Task: estimate the B3LYP-D4/C-PCM with no outer waters result for the monocation [LaCl2(H2O)7]⁺ in water solution (capped square antiprismatic, singlet).
Answer: length of the O–H bond to the most positive H atom 0.971 Å, zero-point energy 439.2 kJ mol⁻¹ and coordination number of the La center 9

Task: estimate the B3LYP-D4/C-PCM with no outer waters result for aqueous [GeCl(H2O)2]⁺ (trigonal pyramidal, singlet).
Answer: length of the O–H bond to the most positive H atom 0.976 Å, zero-point energy 131.5 kJ mol⁻¹ and coordination number of the Ge center 3